Computed values

At the HSE06 on r2SCAN+rVV10 geometries level, planar-constrained hexagonal h-Al₀.₇₅Sc₀.₂₅N with 16.7% of the cations replaced by Gd (stress-free, Al₂₈Sc₁₂Gd₈N₄₈ SQS supercell, one configuration) (remark: not checked against measurements; 4f levels left out) shows a ΔE_VBM with respect to the wurtzite phase (aligned at anion sites) of 1.06 eV and a CBO with respect to the wurtzite phase (anion-aligned, positive if higher than in wurtzite) of -0.67 eV. According to r2SCAN, an O atom (bonded to 1 Ga and 3 Zn; 3.76 Å from the defect) at interstitial H (charge +1; as a hydroxyl; nearest metals Ga at 2.2 Å, Ga at 2.3 Å, Ga at 2.6 Å, Ga at 2.8 Å and Ga at 3.4 Å) in amorphous Ga-Zn-O with Ga:Zn = 2:1 (remark: such values missed their lab check; a learned potential made the glass) has a C_Q(¹⁷O) of 3.90 MHz and a quadrupolar asymmetry parameter ηQ of 0.25. According to PBEsol, polar orthorhombic (Pca21) ZrO2 with Sn on 18.8% of the cation sites (stress-free, one quasi-random Zr26Sn6O64 cell) (remark: not checked against measurements; uncertain, as one strain is very soft) has a BH of 147 GPa and a shear modulus G (VRH) of 89 GPa. At the r2SCAN-D4//ωB97X-D3(BJ) level, gas-phase silyl group transfer between HfF₄ and SiH₄ producing Hf(SiH₃)F₃ and HF (remark: not checked against measurements; the saddle lies below the separated products) shows an enthalpic barrier at 298 K from infinitely separated reactants along the singlet reaction path of 183.6 kJ mol⁻¹.